DFT results

Crystal & Symmetry & Case & Method & Remark & Maximum zone-center phonon frequency (no LO-TO splitting) [cm-1] \\
\hline
Hf3LiAl2 & P4/mmm & - & PBEsol & without LO-TO splitting & 392 \\
Zr₄C₅ & I4/m, No. 87 & constrained to the Ti₄C₅ lattice & PBEsol & without LO-TO splitting & 749 \\
Lu₆N₃S₂O & C2/m, No. 12 & - & HSE06 & without LO-TO splitting & 482 \\
GaIn2AlN4 & Cmmm & - & SevenNet-0 (machine-learned potential) & without LO-TO splitting & 623 \\
Ca4Co & Pm-3m & - & HSE06 & without LO-TO splitting & 196 \\
PbSnGa₂Se₂ & Cm, No. 8 & constrained to the Ga₂SnGeSe₂ lattice & rVV10 & without LO-TO splitting & 229 \\
MgSiPAs & I2₁2₁2₁, No. 24 & - & HSE06 & without LO-TO splitting & 477 \\
CuCdMg & P4/nmm, No. 129 & - & PET-MAD-S 1.6 (machine-learned potential) & without LO-TO splitting & 254 \\